At the r²SCAN level, tetragonal BaAgSF in P4/nmm shows a highest longitudinal-optic (LO) polar mode frequency of 353 cm^-1.
According to r²SCAN, trigonal LaAlMoO6 in P312 has a highest longitudinal-optic (LO) polar mode frequency of 786 cm^-1.
At the r²SCAN level, rhombohedral CdGaPS in R3m shows a highest longitudinal-optic (LO) polar mode frequency of 371 cm^-1.
At the r2SCAN and r2SCAN+rVV10 level, monoclinic C2H3AgN4 in C2/c shows a highest longitudinal-optic (LO) polar mode frequency of 3126 cm^-1.
According to r2SCAN and r2SCAN+rVV10, rhombohedral BiCuP2Se6 in R-3 has a highest longitudinal-optic (LO) polar mode frequency of 455 cm^-1.
At the r²SCAN level, tetragonal Zn2GeSe4 in I-42m shows a highest longitudinal-optic (LO) polar mode frequency of 291 cm^-1.
According to r²SCAN, orthorhombic MgSe2O5 in Pbcn has a highest longitudinal-optic (LO) polar mode frequency of 911 cm^-1.
According to r²SCAN, cubic Sm2O3 has a highest longitudinal-optic (LO) polar mode frequency of 582 cm^-1.
At the r²SCAN level, monoclinic Rb2KYF6 in P21/c shows a highest longitudinal-optic (LO) polar mode frequency of 461 cm^-1.
According to r2SCAN and r2SCAN+rVV10, orthorhombic PbBrCl in Pnma has a highest longitudinal-optic (LO) polar mode frequency of 210 cm^-1.
At the r2SCAN+U and HSE06 level, monoclinic Ba2Mo3O10 in C2/m shows a highest longitudinal-optic (LO) polar mode frequency of 868 cm^-1.
According to r2SCAN+U and HSE06, BaMo2O3(PO4)(P2O7) in Cc has a highest longitudinal-optic (LO) polar mode frequency of 1227 cm^-1.
According to r²SCAN, TiO2-II in Pbcn has a highest longitudinal-optic (LO) polar mode frequency of 850 cm^-1.
According to r2SCAN+U+rVV10 and HSE06, pyrochroite Mn(OH)2 in P-3m1 has a highest longitudinal-optic (LO) polar mode frequency of 3782 cm^-1.
At the r2SCAN and r2SCAN+rVV10 level, Sn3As4 in P-43m shows a highest longitudinal-optic (LO) polar mode frequency of 237 cm^-1.
At the r²SCAN level, monoclinic Ca2ScTaO6 in P21/c shows a highest longitudinal-optic (LO) polar mode frequency of 746 cm^-1.